Within HSE06 on r2SCAN geometries, 1.3×10²¹ cm⁻³ Pb-doped SiC (polytype 4H, P63mc, C-site dopant fraction 2.78%) (dopants: neutral and periodic, site: hexagonal, neighbors: 4 Si, lattice: undoped r2SCAN, site symmetry: 3m, SOC: off) (remark: not checked against measurements; another form is close in energy, and other methods may prefer it) is found to have a theoretical mean position of the Pb p gap level above E_VBM of 0.74 eV, a theoretical Pb-p impurity band bottom relative to EV of 0.57 eV, a theoretical E_top(Pb p gap level) − E_VBM of 0.92 eV, a filling fraction of the gap level with Pb p character of 100 % and a share on Pb of the Pb p level in the gap of 34 %.

Within r2SCAN+rVV10, the band of the bend of OH bonded to Si (mixed with the Si-O stretch of OH bonded to Si; 3 modes per cell) at the reacting site after the step Al-O-H* + HfCl4 → Al-O-HfCl3* + HCl (earlier: AlMe3 monomer binds at O-H and loses Me as CH4, then H2O replaces the grafted group's Me with OH, releasing CH4 (twice)) on α-cristobalite SiO2(101) with 4.9 single silanols per nm² (1.6 nm² cell) (remark: not checked against measurements; the product may have lower forms) is found to have an absolute IR intensity A per cell (E-field perpendicular to the surface) of 210 km/mol.

Within LAK on r2SCAN geometries, a Ga atom (bonded to 4 O; 3.39 Å from the defect) at an O vacancy holding one H (charge +1; as H on metal; the missing O was bonded to 1 In and 2 Ga; nearest metals Ga at 1.8 Å, In at 2.3 Å, Ga at 3.0 Å, Ga at 3.6 Å and Ga at 3.7 Å) in amorphous In-Ga mixed oxide with a molar In-to-Ga ratio of 1:5 (remark: such values missed their lab check; a learned potential made the glass; includes a lasting rearrangement of the glass) is found to have a quadrupole interaction constant C_Q of the ⁷¹Ga nucleus of -18.2 MHz.

vacant O site near the boundary between non-crystalline Al2O3 and non-crystalline SiO2 (2.1 Å into the amorphous Al2O3 from interface 1, total charge +2, reaction: H in the O vacancy + H on a nearby anion → the vacancy + H2) was studied in HSE06 + transition-state theory with a kT/h prefactor (remark: one path at one site in one model; an end point may not be fully relaxed; may include a change elsewhere in the stack; the path dips below its start; the reactants have a lower arrangement; not checked against measurements), where its log10 of the ZPE-corrected forward rate constant in s⁻¹ at 125 °C equals 2.5 and its log10 of the ZPE-corrected forward rate constant in s⁻¹ at 400 °C equals 7.0.

An O atom (bonded to 3 In and 1 Zn; to 2 In and 2 Zn without the defect; 2.03 Å from the defect) at an O vacancy (charge 0; the missing O was bonded to 1 In and 3 Zn; nearest metals Zn at 1.6 Å, In at 1.6 Å, Zn at 2.2 Å, Zn at 2.8 Å and In at 3.3 Å) in amorphous In-Zn mixed oxide with a molar In-to-Zn ratio of 1:2 was studied in HSE06 on r2SCAN geometries (remark: such values missed their lab check; a learned potential made the glass; it may ionize in a larger cell; the sign means little, as η is near 1), where its ¹⁷O NMR quadrupolar coupling parameter C_Q equals 2.60 MHz.

Within RPBE on r2SCAN geometries, W in solid solution in silver (space group Fm-3m, No. 225) (remark: the same calculation in r2SCAN missed its lab check on differences between solutes) is found to have an activation energy for vacancy-mediated diffusion at equilibrium, referenced to the most stable site of 1.73 eV.

Within G0W0@ωB97X-D3(BJ)//ωB97X-D3(BJ), gaseous BMe2(AsH3) (name: (arsine)dimethylboron) (remark: not checked against measurements) is found to have a binding energy of occupied level 7, counted from the highest, with levels of like energy grouped of 13.5 eV, a binding energy of occupied level 8, counted from the highest, with levels of like energy grouped of 13.7 eV, a binding energy of occupied level 9, counted from the highest, with levels of like energy grouped of 14.1 eV, a binding energy of occupied level 10, counted from the highest, with levels of like energy grouped of 14.4 eV, a binding energy of occupied level 11, counted from the highest, with levels of like energy grouped of 14.9 eV and a binding energy of occupied level 12, counted from the highest, with levels of like energy grouped of 15.4 eV.

Within HSE06 on r2SCAN geometries, an In atom (neighbours O at 2.14, 2.14, 2.20, 2.22 and 2.31 Å; nearest metal Zn at 3.06 Å; 2.12 Å from the defect) at an O vacancy with one H 4.3 Å away (charge 0; as H on metal; the missing O was bonded to 3 Ga; the metals nearest to the vacant site are Ga at 1.7 Å, Zn at 2.0 Å, In at 2.1 Å, Ga at 3.1 Å and Zn at 3.4 Å) in amorphous In-Ga-Zn oxide (In:Ga:Zn = 1:4:1) (remark: a learned potential made the glass; this form is never the stable one in HSE06) is found to have a s-orbital spin population in the atom's PAW sphere of 0.035 electrons, a p-electron spin moment of the atom within its PAW sphere of 0.032 electrons and a spin-up minus spin-down d occupation in the atom's PAW sphere of 0.011 electrons.